compound, case, functional, remark, result
amorphous In-Ga-Zn oxide (In:Ga:Zn = 1:1:4), "O atom (bonded to 1 In, 1 Ga and 1 Zn; 3.28 Å from the defect) at an O vacancy holding one H (charge -1; as H on metal; the missing O was bonded to 1 In and 3 Zn; nearest metals Zn at 1.7 Å, Zn at 1.9 Å, Zn at 2.0 Å, In at 2.4 Å and Zn at 3.6 Å)", r2SCAN, "such values missed their lab check; a learned potential made the glass; it may ionize in a larger cell; metals trap two of the electrons, and in HSE06 such forms are almost never as stable as charge +1; includes a lasting rearrangement of the glass", NQCC C_Q for ¹⁷O 3.96 MHz; asymmetry η_Q of the quadrupole coupling tensor 0.27
amorphous In-Ga-Zn oxide (In:Ga:Zn = 2:1:3), "O atom (bonded to 2 In and 1 Zn; 1.62 Å from the defect) at interstitial H (charge -1; as a hydroxyl; nearest metals Zn at 2.2 Å, In at 2.4 Å, In at 2.6 Å, Zn at 2.7 Å and Zn at 2.8 Å)", r2SCAN, "such values missed their lab check; a learned potential made the glass; it may ionize in a larger cell; metals trap two of the electrons, and in HSE06 such forms are almost never as stable as charge +1", NQCC C_Q for ¹⁷O 3.76 MHz; asymmetry η_Q of the quadrupole coupling tensor 0.78
"amorphous mixed oxide of indium, gallium and zinc in the atomic proportions 5:1:3", "O atom (bonded to 1 Ga and 3 Zn; 3.07 Å from the defect) at an O vacancy holding one H (charge -1; as H on metal; the missing O was bonded to 1 In, 1 Ga and 1 Zn; nearest metals Zn at 1.5 Å, In at 2.1 Å, Ga at 2.5 Å, Zn at 3.3 Å and Zn at 3.4 Å)", HSE06 on r2SCAN geometries, "such values missed their lab check; a learned potential made the glass; it may ionize in a larger cell; metals trap two of the electrons, and in HSE06 such forms are almost never as stable as charge +1", NQCC C_Q for ¹⁷O 2.88 MHz
non-crystalline In-Ga oxide of metal composition In:Ga = 2:1, "O atom (bonded to 4 In; 3.42 Å from the defect) at an O vacancy (charge +2; the missing O was bonded to 3 In; nearest metals In at 2.2 Å, In at 2.3 Å, In at 2.5 Å, In at 3.4 Å and In at 3.4 Å)", HSE06 on r2SCAN geometries, such values missed their lab check; a learned potential made the glass, NQCC C_Q for ¹⁷O -2.50 MHz
non-crystalline Ga-Zn oxide of metal composition Ga:Zn = 1:5, "O atom (bonded to 3 Zn; to 4 Zn without the defect; 2.69 Å from the defect) at an O vacancy (charge +2; the missing O was bonded to 4 Zn; nearest metals Zn at 1.9 Å, Zn at 2.0 Å, Zn at 2.3 Å, Zn at 2.4 Å and Ga at 2.9 Å)", r2SCAN, such values missed their lab check; a learned potential made the glass, NQCC C_Q for ¹⁷O 2.89 MHz; asymmetry η_Q of the quadrupole coupling tensor 0.24
"amorphous mixed oxide of indium, gallium and zinc in the atomic proportions 2:1:1", "O atom (bonded to 3 In; 3.59 Å from the defect) at two interstitial H from a split H2 (charge 0; as one H on metal and a hydroxyl; the metals nearest to either H are In at 1.7 Å, Zn at 2.5 Å, Ga at 2.6 Å, In at 2.6 Å and Ga at 3.0 Å)", LAK on r2SCAN geometries, such values missed their lab check; a learned potential made the glass; the structure isn't a minimum in HSE06, NQCC C_Q for ¹⁷O 4.14 MHz
Ga2O3 (amorphous), "O atom (bonded to 3 Ga; to 4 Ga without the defect; 1.80 Å from the defect) at an O vacancy (charge +2; the missing O was bonded to 4 Ga; nearest metals Ga at 2.0 Å, Ga at 2.1 Å, Ga at 2.5 Å, Ga at 2.7 Å and Ga at 3.1 Å)", r2SCAN, "such values missed their lab check; a learned potential made the glass; the sign means little, as η is near 1", NQCC C_Q for ¹⁷O 3.63 MHz; asymmetry η_Q of the quadrupole coupling tensor 0.90
"amorphous mixed oxide of indium, gallium and zinc in the atomic proportions 4:1:1", "O atom (bonded to 4 In; 2.97 Å from the defect) at interstitial H (charge -1; as a hydroxyl; nearest metals In at 2.6 Å, In at 2.7 Å, In at 2.7 Å, In at 3.0 Å and In at 3.1 Å)", HSE06 on r2SCAN geometries, "such values missed their lab check; a learned potential made the glass; it may ionize in a larger cell; metals trap two of the electrons, and in HSE06 such forms are almost never as stable as charge +1", NQCC C_Q for ¹⁷O -2.09 MHz